First-principles data

Task: estimate the PET-MAD-S 1.6 (machine-learned potential) result for BaAu4S6 [R-3m].
Answer: lowest Γ-point phonon frequency excluding acoustic modes (imaginary reported as negative) 40.56 cm-1